First-principles data

- BiCuNi2O6 in R3: r2SCAN+U+rVV10 volume 11 Å³/atom
- Ti2WO6 in Cmmm: r2SCAN+U volume 11 Å³/atom
- LaYMn2As2Te2 in Pmm2: r2SCAN+rVV10 shear modulus μ 31 GPa, elastic modulus 79 GPa
- YGe3N3 in P1: DFT-r2SCAN calculated VBM–CBM gap 0.0 eV